Eu2SrCl6 (space group #147)
functional: DFT (r2SCAN)
magnetic moment: 1.56 μB per atom

Na2EuScO4 (space group R-3m)
functional: DFT (r2SCAN)
remark: the magnetic order is undecided
magnetic moment: 0.75 μB per atom

BaSO3 (barium sulphite) (space group #11)
functional: r2SCAN+rVV10
magnetic moment: 0.00 μB per atom

Ac2NiPdO6 (space group R-3)
functional: PBE+U
magnetic moment: 0.00 μB per atom

FeTa4Ge (space group #124)
functional: DFT (r2SCAN)
magnetic moment: 0.00 μB per atom

BiLa2O3Br3 (space group #59)
functional: DFT (r2SCAN)
magnetic moment: 0.00 μB per atom

TbAsS (space group #62)
functional: DFT (PBE)
remark: 4f moments left out
magnetic moment: 0.00 μB per atom

Nb2Cs5S4Br9 (space group #71)
functional: r2SCAN+rVV10
magnetic moment: 0.00 μB per atom